Calculated properties

rev-vdW-DF2 predicts that Hf$_{2}$Ge [No. 140] (-3% isotropic strain within the (001) plane) has a cell volume per atom of 18.6 A^3/atom.
r²SCAN gives CuPtF6 [R-3] (+2% uniaxial strain along [0001], other dimensions held) (remark: without LO-TO splitting) a top zone-centre optical mode of 566 cm-1.
PET-MAD-S 1.6+D3(BJ) (machine-learned potential) gives HfPtSi [No. 216] (remark: without LO-TO splitting) a top zone-centre optical mode of 285 cm-1.
GGA-PBEsol predicts that Sc$_{4}$In$_{2}$C [No. 139] has a lowest zone-centre optic mode frequency (negative when imaginary) of 87.53 cm-1.
vdW-DF gives ScAl$_{3}$N$_{4}$ [No. 160] (+1.5% biaxial strain in (0001), no Poisson relaxation) a calculated minimum direct band gap of 3.310 eV.
HSE predicts that MoZn$_{3}$ [No. 123] has a calculated VBM–CBM gap of 0.00 eV.
DFT-LDA predicts that BaAuCuGe$_{2}$ [No. 119] has a calculated VBM–CBM gap of 0.00 eV.
PBEsol+D3(BJ) gives Hg2ZnTe3 [Imm2] a cell volume per atom of 31.1 A^3/atom.
r²SCAN gives Li2InGaS4 [I-4] an orientationally averaged effective hole mass (harmonic average) of 0.709 m_e.
DFT-LDA predicts that BaMg$_{2}$PtSi [No. 107] has a mean density of states in a window of roughly ±0.2 eV centred on E$_{F}$ of 0.465 states/eV per atom.
GGA-PBEsol predicts that MgCd$_{4}$Te$_{5}$ [No. 160] has a lowest zone-centre optic mode frequency (negative when imaginary) of 20.41 cm-1.
PBEsol+D3 predicts that CsRb$_{2}$SbF$_{6}$ [No. 146] (remark: without LO-TO splitting) has a top zone-centre optical mode of 450 cm-1.
GGA-PBEsol gives Mg$_{5}$Gd [No. 10] a total magnetic moment per atom of 1.26 μB per atom.
PET-MAD-S 1.6 (machine-learned potential) gives beta-molybdenum digermanide (-2.4% uniaxial deformation along [100]) a lowest zone-centre optic mode frequency (negative when imaginary) of 185.6 cm-1.
r²SCAN predicts that tetragonal lanthanum vanadate has a stiffness matrix element C44 of 37.39 GPa, a VRH Poisson's ratio of 0.361, a polycrystalline longitudinal sound velocity of 5.950 km s⁻¹, a v$_{t}$ (polycrystal) of 2.773 km s⁻¹ and a Debye temperature from elastic wave velocities of 375.3 K.
vdW-DF-C09 predicts that SnPbS4 [P3m1] (1 + 1 superlattice) has a cell volume per atom of 23.0 A^3/atom.